Simulation summary

## orthorhombic BiNO₅Sr(131) surface [No. 63]
DFT-r2SCAN results
IP: 5.8 eV

## rhombohedral Cl₃GdI₃K₃ [No. 146]
r2SCAN+rVV10 results
ΔH_f: -2.0 eV atom⁻¹

## Cd2SnSiP4 [I-4]
a search for surface states (r2SCAN) results
remark: may differ on a face or cut of like energy
calculated in-gap extent of unoccupied surface states below the bulk CBM: 0.49 eV
calculated extent of occupied surface states into the band gap: 0.00 eV
calculated combined extension of occupied and unoccupied surface states into the gap: 0.49 eV

## orthorhombic SbSc₅Se₄ [No. 71]
DFT-r2SCAN results
crystal density: 5.14 g/cc
energy above the lowest-energy combination of other phases: 44 meV per atom
atomisation energy per atom: 4.93 eV atom⁻¹
electronic DOS g(E_F): 0.57 per eV per atom

## rhombohedral CaHfN₂(10-14) surface [No. 166]
DFT-r2SCAN results
IP: 3.4 eV

## tetragonal Co₃Ga₁₆Gd₄ [No. 123]
DFT-r2SCAN results
bulk modulus B: 95 GPa

## monoclinic C₂₄Mg₁₆Ni [No. 5], without spin polarization
DFT-r2SCAN results
crystal density: 2.74 g/cc
atomisation energy per atom: 5.06 eV atom⁻¹

## Au8SbO4(AsO4)7 [C2]
DFT-r2SCAN results
ΔH_f: -0.8 eV atom⁻¹